* Cu2O(100) with 5.6 bridging OH/nm² (model of native copper oxide), reaction MoF6 → MoF5* + F*, 1.43 nm² cell, gas at 10 Pa: transition-state theory on r²SCAN+rVV10 (remark: this method missed its lab check on sticking probabilities; a spin crossing wasn't calculated; a structure isn't fully relaxed; an electron probably moves on adsorption; the adsorbed molecule is an ion; the product can fall back, so it assumes a further step that takes 1 s; with estimated vibrations) log10 of the net rate per site in s⁻¹, ignoring competing reactions (150 °C) -8.0, log10 of the net rate per site in s⁻¹, ignoring competing reactions (250 °C) -6.8, log10 of the net rate per site in s⁻¹, ignoring competing reactions (350 °C) -6.0, log10 of the net rate per site in s⁻¹, ignoring competing reactions (450 °C) -5.4
* a-SiO2 slab with 4.1 surface OH per nm², reaction O-H* + RuCp2 → O-Ru(C5H5)* + CpH (RuCp2 = bis(cyclopentadienyl)ruthenium) at a full inhibitor layer of trimethoxy(propyl)silane (bound by Si(nPr)(OMe)3 + H* → SiC5H13O2* + CH4O; 2.8 per nm²), 1.45 nm² cell, gas at 10 Pa: transition-state theory on optB88-vdW//r²SCAN+rVV10 (remark: not checked against measurements; from a constrained structure, not a true saddle; one patch of a glass that a learned potential made; the final products' energy is unknown; the slab has a lower form; with estimated vibrations) log10 of the net rate per site in s⁻¹, ignoring competing reactions (150 °C) -58.7, log10 of the net rate per site in s⁻¹, ignoring competing reactions (250 °C) -47.6, log10 of the net rate per site in s⁻¹, ignoring competing reactions (350 °C) -40.1
* amorphous MoO3 slab with a surface OH density of 4.1 per nm², modeling the native oxide on molybdenum, reaction HfCp(NMe2)3 → Hf(C5H5)(NMe2)2* + NMe2* (HfCp(NMe2)3 = (cyclopentadienyl)tris(dimethylamido)hafnium), 1.46 nm² cell, gas at 10 Pa: transition-state theory on r²SCAN+rVV10 (remark: this method missed its lab check on sticking probabilities; a lower path may exist; an electron probably moves on adsorption; one patch of a glass that a learned potential made; the path was followed in a higher electronic state; the product can fall back, so it assumes a further step that takes 1 s; with estimated vibrations) log10 of the net rate per site in s⁻¹, ignoring competing reactions (150 °C) 2.3, log10 of the net rate per site in s⁻¹, ignoring competing reactions (250 °C) -0.2, log10 of the net rate per site in s⁻¹, ignoring competing reactions (350 °C) -2.9, log10 of the net rate per site in s⁻¹, ignoring competing reactions (450 °C) -4.8
* amorphous HfO2 with 6.7 OH per nm², reaction O-H* + AlMe2(OiPr) → O-AlMe2* + iPrOH (AlMe2(OiPr) = isopropoxodimethylaluminium), 1.19 nm² cell, gas at 10 Pa: transition-state theory on HSE06-D3(BJ)//r²SCAN+rVV10 (remark: r2SCAN+rVV10 missed its lab check on sticking probabilities; includes a rearrangement of the surface; one patch of a glass that a learned potential made) log10 of the net rate per site in s⁻¹, ignoring competing reactions (150 °C) 4.4, log10 of the net rate per site in s⁻¹, ignoring competing reactions (250 °C) 4.3, log10 of the net rate per site in s⁻¹, ignoring competing reactions (350 °C) 4.3, log10 of the net rate per site in s⁻¹, ignoring competing reactions (450 °C) 4.3
* a-Si3N4 with 4.3 NH2/nm² and 4.3 NH/nm², reaction [C7H5O2]* + Ru(tmm)(CO)3 → [C7H5O2]Ru(tmm)(CO)2* + CO (Ru(tmm)(CO)3 = tricarbonyl(trimethylenemethane)ruthenium) at a full inhibitor layer of benzoic acid (bound by PhCOOH + NH2* → C7H5O2* + NH3; 4.3 per nm²), less one molecule per cell,, 1.16 nm² cell, gas at 10 Pa: transition-state theory on ωB97M-V//r²SCAN+rVV10 (remark: not checked against measurements; its edge-sharing tetrahedra may be unusually reactive; one patch of a glass that a learned potential made; the slab has a lower form; with estimated vibrations) log10 of the net rate per site in s⁻¹, ignoring competing reactions (150 °C) -13.3, log10 of the net rate per site in s⁻¹, ignoring competing reactions (250 °C) -10.8, log10 of the net rate per site in s⁻¹, ignoring competing reactions (350 °C) -9.1
* clean Ru(0001) surface, reaction Si(nBu)(OH)3 → C4H11O3Si* + H* (by C-H scission; Si(nBu)(OH)3 = butyltrihydroxysilane), 1.01 nm² cell, gas at 10 Pa: transition-state theory on r²SCAN+rVV10 (remark: this method missed its lab check on sticking probabilities; assumes that the H is carried off; crowded by its periodic images; with estimated vibrations) log10 of the net rate per site in s⁻¹, ignoring competing reactions (150 °C) 4.3, log10 of the net rate per site in s⁻¹, ignoring competing reactions (250 °C) 4.3, log10 of the net rate per site in s⁻¹, ignoring competing reactions (350 °C) 4.3, log10 of the net rate per site in s⁻¹, ignoring competing reactions (450 °C) 4.2
* clean W(110) surface, reaction Hf(NEtMe)4 → C12H31HfN4* + H* (by C-H scission; Hf(NEtMe)4 = tetrakis(ethylmethylamido)hafnium) at a full inhibitor layer of (dimethylamino)trimethylsilane (bound by SiMe3(NMe2) → SiC5H14N* + ½ H2; 2.0 per nm²), 1.48 nm² cell, gas at 10 Pa: transition-state theory on optB88-vdW//r²SCAN+rVV10 (remark: not checked against measurements; assumes that the H is carried off; its electronic state is in doubt; the inhibitors move aside, over an unknown barrier; with estimated vibrations) log10 of the net rate per site in s⁻¹, ignoring competing reactions (150 °C) -10.2, log10 of the net rate per site in s⁻¹, ignoring competing reactions (250 °C) -9.7, log10 of the net rate per site in s⁻¹, ignoring competing reactions (350 °C) -9.2
* bare Cu(111), reaction RuO4 → RuO3* + O* at a full inhibitor layer of 1,2,4-triazole (bound by triazole → C2H2N3* + ½ H2; 5.4 per nm²), less one molecule per cell,, 1.48 nm² cell, gas at 10 Pa: transition-state theory on optB88-vdW//r²SCAN+rVV10 (remark: not checked against measurements; an unconfirmed saddle; the inhibitors move aside, over an unknown barrier; the product can fall back, so it assumes a further step that takes 1 s; with estimated vibrations) log10 of the net rate per site in s⁻¹, ignoring competing reactions (150 °C) -9.7, log10 of the net rate per site in s⁻¹, ignoring competing reactions (250 °C) -7.7, log10 of the net rate per site in s⁻¹, ignoring competing reactions (350 °C) -6.3
* clean Co(0001) surface, reaction MoO2Cl2 → MoOCl2* + O* at a full inhibitor layer of acetylacetone (enol) (bound by Hacac → C5H7O2* + ½ H2; 2.7 per nm²), 1.47 nm² cell, gas at 10 Pa: transition-state theory on r²SCAN+rVV10 (remark: not checked against measurements; from a constrained structure, not a true saddle; the adsorbed precursor is ionized, so this holds only at about one per cell; the inhibitors move aside, over an unknown barrier; the product can fall back, so it assumes a further step that takes 1 s; the top may be a constrained point on the way into the layer; with estimated vibrations) log10 of the net rate per site in s⁻¹, ignoring competing reactions (250 °C) -2.1, log10 of the net rate per site in s⁻¹, ignoring competing reactions (400 °C) -4.6, log10 of the net rate per site in s⁻¹, ignoring competing reactions (550 °C) -6.2
* a-Al2O3 slab with 7.2 surface OH per nm², reaction SiMe3Cl → SiMe3* + Cl* (SiMe3Cl = chlorotrimethylsilane), 1.11 nm² cell, gas at 10 Pa: transition-state theory on HSE06-D3(BJ)//r²SCAN+rVV10 (remark: r2SCAN+rVV10 missed its lab check on sticking probabilities; one patch of a glass that a learned potential made; the product can fall back, so it assumes a further step that takes 1 s; the slab has a lower form; with estimated vibrations) log10 of the net rate per site in s⁻¹, ignoring competing reactions (150 °C) -9.0, log10 of the net rate per site in s⁻¹, ignoring competing reactions (250 °C) -10.0, log10 of the net rate per site in s⁻¹, ignoring competing reactions (350 °C) -10.7, log10 of the net rate per site in s⁻¹, ignoring competing reactions (450 °C) -11.2
* bare Pt(111), reaction Ru(tmm)(CO)3 → C7H5O3Ru* + H* (by C-H scission; Ru(tmm)(CO)3 = tricarbonyl(trimethylenemethane)ruthenium) at a full inhibitor layer of trimethoxy(propyl)silane (bound by Si(nPr)(OMe)3 → SiC6H15O3* + ½ H2; 1.8 per nm²), 1.67 nm² cell, gas at 10 Pa: transition-state theory on rev-vdW-DF2//r²SCAN+rVV10 (remark: not checked against measurements; an unconfirmed saddle; assumes that the H is carried off; with estimated vibrations) log10 of the net rate per site in s⁻¹, ignoring competing reactions (150 °C) -16.0, log10 of the net rate per site in s⁻¹, ignoring competing reactions (250 °C) -13.4, log10 of the net rate per site in s⁻¹, ignoring competing reactions (350 °C) -11.5
* bare TiN(100) surface, reaction Ru(tmm)(CO)3 → Ru(tmm)(CO)2* + CO* (Ru(tmm)(CO)3 = tricarbonyl(trimethylenemethane)ruthenium) at a full inhibitor layer of ethanethiol (bound by EtSH → C2H5S* + ½ H2; 5.0 per nm²), 1.78 nm² cell, gas at 10 Pa: transition-state theory on r²SCAN+rVV10 (remark: not checked against measurements; a higher saddle may lie on the way; from a constrained structure, not a true saddle; its electronic state is in doubt; the product can fall back, so it assumes a further step that takes 1 s; with estimated vibrations) log10 of the net rate per site in s⁻¹, ignoring competing reactions (150 °C) -25.6, log10 of the net rate per site in s⁻¹, ignoring competing reactions (250 °C) -23.3, log10 of the net rate per site in s⁻¹, ignoring competing reactions (350 °C) -21.7
* hydroxylated m-ZrO2(-111) surface (4.5 bridging OH/nm²), reaction Ru(dmbd)(CO)3 → Ru(dmbd)(CO)2* + CO (Ru(dmbd)(CO)3 = tricarbonyl(2,3-dimethylbutadiene)ruthenium), 1.33 nm² cell, gas at 10 Pa: transition-state theory on HSE06-D3(BJ)//r²SCAN+rVV10 (remark: r2SCAN+rVV10 missed its lab check on sticking probabilities) log10 of the net rate per site in s⁻¹, ignoring competing reactions (150 °C) -8.3, log10 of the net rate per site in s⁻¹, ignoring competing reactions (250 °C) -7.1, log10 of the net rate per site in s⁻¹, ignoring competing reactions (350 °C) -6.3, log10 of the net rate per site in s⁻¹, ignoring competing reactions (450 °C) -5.6
* bare Mo(110), reaction [C4H7O]* + Mo(PhEt)2 → [C4H7O]Mo(PhEt)* + PhEt (Mo(PhEt)2 = bis(ethylbenzene)molybdenum) at a full inhibitor layer of butanal (bound by butanal → C4H7O* + ½ H2; 5.9 per nm²), 1.54 nm² cell, gas at 10 Pa: transition-state theory on r²SCAN+rVV10 (remark: not checked against measurements; a higher saddle may lie on the way; a product has no bond to the surface, and might desorb; from a constrained structure, not a true saddle; the separated products may be too high; the true top may be higher; with estimated vibrations) log10 of the net rate per site in s⁻¹, ignoring competing reactions (150 °C) -33.9, log10 of the net rate per site in s⁻¹, ignoring competing reactions (250 °C) -27.9, log10 of the net rate per site in s⁻¹, ignoring competing reactions (350 °C) -23.7
* amorphous Si2N2O surface model with NH2, OH and NH groups at respective areal densities of 1.7, 3.4 and 3.4 nm⁻², reaction O-H* + SiH3Cl → O-SiH3* + HCl, 1.18 nm² cell, gas at 10 Pa: transition-state theory on r²SCAN+rVV10 (remark: this method missed its lab check on sticking probabilities; its edge-sharing tetrahedra may be unusually reactive; one patch of a glass that a learned potential made; the slab has a lower form; with estimated vibrations) log10 of the net rate per site in s⁻¹, ignoring competing reactions (150 °C) -3.2, log10 of the net rate per site in s⁻¹, ignoring competing reactions (250 °C) -2.5, log10 of the net rate per site in s⁻¹, ignoring competing reactions (350 °C) -2.1, log10 of the net rate per site in s⁻¹, ignoring competing reactions (450 °C) -1.7
* a-Ta2O5 slab with 4.7 surface OH per nm², reaction SiMe2(NMe2)2 → SiMe2(NMe2)* + NMe2* (SiMe2(NMe2)2 = bis(dimethylamino)dimethylsilane), 1.27 nm² cell, gas at 10 Pa: transition-state theory on HSE06-D3(BJ)//r²SCAN+rVV10 (remark: r2SCAN+rVV10 missed its lab check on sticking probabilities; one patch of a glass that a learned potential made; the product can fall back, so it assumes a further step that takes 1 s; the slab has a lower form; with estimated vibrations) log10 of the net rate per site in s⁻¹, ignoring competing reactions (150 °C) 0.5, log10 of the net rate per site in s⁻¹, ignoring competing reactions (250 °C) -0.6, log10 of the net rate per site in s⁻¹, ignoring competing reactions (350 °C) -2.8, log10 of the net rate per site in s⁻¹, ignoring competing reactions (450 °C) -4.5